Calculated properties

free-standing Hf0.5Zr0.5O2 slab (parent phase: monoclinic P21/c, orientation: (-111), cation layers: 3), cations ordered in alternating Hf and Zr planes, 4 H2O per surface, in-plane cell area 44 Å²; r2SCAN+rVV10 (remark: not checked against measurements); eff. coordination no., cation layer 1 from the surface, avg. of both faces 6.7; eff. coordination no., cation layer 2 from the surface, avg. of both faces 6.8
a free-standing (111) film of 5 cation layers cut from polar orthorhombic (Pca21) HfO2, polar axis c, with 4 H2O taken up on each face and 1 × (H⁺ taken off on the positive face and H⁺ added on the negative face) per 45 Å² cell; r2SCAN+rVV10 (remark: not checked against measurements); effective coordination number CN_eff for cation plane 1, starting from the surface with positive polarization charge 6.8; effective coordination number CN_eff for cation plane 2, starting from the surface with positive polarization charge 6.8; effective coordination number CN_eff for cation plane 3, starting from the surface with positive polarization charge 6.8; effective coordination number CN_eff for cation plane 4, starting from the surface with positive polarization charge 6.8; effective coordination number CN_eff for cation plane 5, starting from the surface with positive polarization charge 6.7
a free-standing (101) film of 8 cation layers cut from polar orthorhombic (Pca21) ZrO2, polar axis c, with 3 H2O taken up on each face per 37 Å² cell; r2SCAN+rVV10 (remark: not checked against measurements; it may have no barrier to the lower form; only metastable); effective coordination number CN_eff for cation plane 1, starting from the surface with positive polarization charge 6.8; effective coordination number CN_eff for cation plane 2, starting from the surface with positive polarization charge 6.7; effective coordination number CN_eff for cation plane 3, starting from the surface with positive polarization charge 6.6; effective coordination number CN_eff for cation plane 4, starting from the surface with positive polarization charge 6.5; effective coordination number CN_eff for cation plane 5, starting from the surface with positive polarization charge 6.6; effective coordination number CN_eff for cation plane 6, starting from the surface with positive polarization charge 6.4
free-standing (001)-cut slab of Pbca TiO2 (brookite) containing 6 layers of metal atoms, hkl in the 9.2 × 5.4 × 5.1 Å cell setting, 5 H2O/50 Å² adsorbed on each face; r2SCAN+rVV10 (remark: not checked against measurements; some molecules are loosely bound and turn easily; sensitive to the arrangement of H); layer-resolved ECoN, cation layer 1 from the higher-E_vac surface 5.3; layer-resolved ECoN, cation layer 2 from the higher-E_vac surface 5.8; layer-resolved ECoN, cation layer 3 from the higher-E_vac surface 5.8; layer-resolved ECoN, cation layer 4 from the higher-E_vac surface 5.8; layer-resolved ECoN, cation layer 5 from the higher-E_vac surface 5.8; layer-resolved ECoN, cation layer 6 from the higher-E_vac surface 5.4